Calculated properties

[r²SCAN + spin-orbit coupling] chromium cobalt aluminum boride CrCoAlB₂ (space group Amm2): orbital moment of Co for a-axis magnetisation = 0.025 μB, m_L(Co) with the spin axis along [0 1 −0.28] = 0.021 μB
[r²SCAN] Ca6N3H2 (space group C2/m): formation energy from the elements = -0.9 eV per atom
[r²SCAN] Ba-Ag-Au compound Ba₃Ag₄Au₂ (space group C2/m): electric field gradient (EFG) V_zz at gold nuclei = 23.5 ×10²¹ V/m², (V_xx − V_yy)/V_zz at the Au site = 0.03, Au NQCC (absolute value) = 310 MHz, max. NQR freq. (Au) = 155 MHz
[r²SCAN+rVV10] Tl₃SbS₃ (space group R3m): rms vibrational amplitude of thallium along a single axis at T = 298 K = 0.177 angstrom, rms vibrational amplitude of antimony along a single axis at T = 298 K = 0.127 angstrom, rms vibrational amplitude of sulfur along a single axis at T = 298 K = 0.156 angstrom
[r²SCAN] Mo-Rh-Pt compound MoRh₄Pt₄ (space group I4/mmm): electric field gradient (EFG) V_zz at platinum nuclei = -3.28 ×10²¹ V/m², (V_xx − V_yy)/V_zz at the Pt site = 0.49
[r²SCAN + spin-orbit coupling] Mn4BiSb3 (space group Pmm2): magnetocrystalline anisotropy coefficient = 1.34 MJ/m³, magnetocrystalline energy = 0.37 meV per magnetic atom, magnetocrystalline anisotropy field μ₀H_A = 3.4 T
[HSE06 + spin-orbit coupling] HfSiSe (space group P4/nmm), electrons: thermopower S with 1e+21 carriers/cm³ at 300 K = 0 μV/K
[r²SCAN+rVV10 shifted to the HSE06 gap] K3Y2NpTe6 (space group C2/m): absorption threshold for vertical transitions at α = 10 μm⁻¹ = 3.00 eV